Computed values

Within r2SCAN, Sr2MgGe2O7 in P-42_1m, no. 113 is found to have an electron effective mass m* of 0.43 m_e. Within r2SCAN, Hf4MnRu3 in P4/mmm, no. 123 is found to have a plasma frequency ωp of 4.56 eV, a Fermi-surface rms average of vF of 5.70 ×10⁵ m/s, a ρ0 × λ of 16.3 ×10⁻¹⁶ Ω m², a min. plasma freq. of 4.15 eV, an ωp,max of 4.76 eV and a product of bulk resistivity and mean free path (ρ0λ) along the optimal axis of 14.6 ×10⁻¹⁶ Ω m². ZnSbF7 in Imma, no. 74 was studied in r2SCAN, where its electron effective mass for density of states calculations equals 0.74 m_e, its effective density of states at the conduction band edge at 300 K equals 1.6e+19 cm^-3, its energy distance from the lowest conduction band to the next equals 1.37 eV, its valence-band hole effective mass equals 2.1 m_e, its hole DOS effective mass equals 2.5 m_e and its effective density of states for holes at T = 300 K equals 1e+20 cm^-3. ScCoNi2C in P4/mmm, no. 123 was studied in r2SCAN, where its EFG Vzz (C) equals -0.30 ×10²¹ V/m² and its (Vxx − Vyy)/Vzz at the C site equals 0.00.